formula	symmetry	case	method	remark	result	measured
BaGa2Ge2	I4/mmm	-	HSE06	-	lowest optical phonon at the zone centre (negative if imaginary) 72.99 cm⁻¹	-
Ba2CN2F2	P-3m1	-	PBEsol	-	lowest optical phonon at the zone centre (negative if imaginary) 51.06 cm⁻¹; mean electronic relative permittivity 2.837; long-wavelength refractive index (mean over directions) 1.684; birefringence (extraordinary less ordinary index) 0.192	-
Y3Al4Ge2 (yttrium aluminum germanide)	P-62m	-	SevenNet-l3i5 (machine-learned potential)	-	lowest optical phonon at the zone centre (negative if imaginary) 102.9 cm⁻¹	-
Zr8Ni3Ge (zirconium nickel germanide)	P422	-	PBEsol	-	lowest optical phonon at the zone centre (negative if imaginary) 76.66 cm⁻¹	-
CdHfSb (cadmium hafnium antimonide)	P4/nmm	-	PET-OMat-S (machine-learned potential)	-	lowest optical phonon at the zone centre (negative if imaginary) 65.27 cm⁻¹	-
La3In2Ga	P-3m1	+1.5% uniaxial strain along [11-20]	PET-OMAD-S (machine-learned potential)	doubtful: this method may have relaxed the cell to another structure than the given one	lowest optical phonon at the zone centre (negative if imaginary) 21.28 cm⁻¹	-
Cd2OSe	P3m1	at 1 GPa	HSE06	-	lowest optical phonon at the zone centre (negative if imaginary) 37.83 cm⁻¹	-
Ti3ReAu2 intermetallic	P4/mmm	-	HISS	doubtful: the run may have ended in a false, metastable or unconverged electronic or spin state	lowest optical phonon at the zone centre (negative if imaginary) -90.25 cm⁻¹	-
ordered In0.25Ga0.5Al0.25As	I-4	-	HSE06	-	lowest optical phonon at the zone centre (negative if imaginary) 76.49 cm⁻¹	-
BaLiSi (barium lithium silicide)	P6_3/mmc	-	HSE06	-	lowest optical phonon at the zone centre (negative if imaginary) 57.93 cm⁻¹	-
In4GaNSb4	R3m	-	r2SCAN	-	lowest optical phonon at the zone centre (negative if imaginary) 24.93 cm⁻¹	-
Ag2CdO4	I41/a	-	PBEsol	-	lowest optical phonon at the zone centre (negative if imaginary) 88.40 cm⁻¹	-
SiTe	Cmc2_1	-3% isotropic strain within the (010) plane	rev-vdW-DF2	-	lowest optical phonon at the zone centre (negative if imaginary) 58.31 cm⁻¹	-
RuPtP (ruthenium platinum phosphide)	F-43m	-	HSE06	-	lowest optical phonon at the zone centre (negative if imaginary) 228.4 cm⁻¹	-
SrAg2Se2 (strontium silver selenide)	I4/mmm	-	PBEsol	-	lowest optical phonon at the zone centre (negative if imaginary) 48.42 cm⁻¹; onset of strong absorption (10 per μm) 1.614 eV; reflectance at 589 nm 35.48 %; refractive index at 589 nm 3.360; extinction coefficient at 589 nm 1.349; refractive index at 193 nm 1.739	-
Rb2AuCl (rubidium gold chloride)	Fm-3m	-	HSEsol	-	lowest optical phonon at the zone centre (negative if imaginary) 63.80 cm⁻¹	-
Na2AgCl3 (sodium silver chloride)	Immm	+1% isotropic strain within the (001) plane	PBE0	-	lowest optical phonon at the zone centre (negative if imaginary) 54.13 cm⁻¹	-
Rh2AlB2 (rhodium aluminum boride)	I4/mmm	-	PBEsol	-	lowest optical phonon at the zone centre (negative if imaginary) 174.8 cm⁻¹; resistivity from phonons at 300 K (in the basal plane) 27.56 μΩ cm; resistivity from phonons at 300 K (along c) 87.68 μΩ cm; electron-phonon coupling constant λ 0.848; electrons' mean free path at 300 K 5.756 nm	-
MgSiO3	C2/m	+1.6% isotropic strain within the (001) plane	PBEsol	-	lowest optical phonon at the zone centre (negative if imaginary) 144.2 cm⁻¹; mean lattice thermal conductivity at 300 K 20.56 W/(m K); mean lattice thermal conductivity at 300 K with a single isotope of each element 20.88 W/(m K)	unstrained MgSiO3 (enstatite, Pbca): thermal conductivity = 4.34 W/(m K) (293 K)
Sc2HfNbGe2 (scandium hafnium niobium germanide)	P-4m2	same cell size and shape as Sc2TiNbGe2	HSE06	-	lowest optical phonon at the zone centre (negative if imaginary) 130.7 cm⁻¹	-
wolframite-type MgWO4	-	-	HSE06	-	lowest optical phonon at the zone centre (negative if imaginary) 97.40 cm⁻¹	-
RuGa2 intermetallic	Fddd	at 4.5 GPa	rev-vdW-DF2	-	lowest optical phonon at the zone centre (negative if imaginary) 92.56 cm⁻¹	-
ZnHfN2 (zinc hafnium nitride)	I-42d	-	r2SCAN	-	lowest optical phonon at the zone centre (negative if imaginary) 136.5 cm⁻¹; mean lattice thermal conductivity at 300 K 21.32 W/(m K); lattice thermal conductivity across the c axis at 300 K 20.39 W/(m K); lattice thermal conductivity along the c axis at 300 K 23.18 W/(m K); mean lattice thermal conductivity at 300 K with a single isotope of each element 22.60 W/(m K)	-
MgTlSb (magnesium thallium antimonide)	P4/nmm	-	LDA	-	lowest optical phonon at the zone centre (negative if imaginary) 40.38 cm⁻¹	-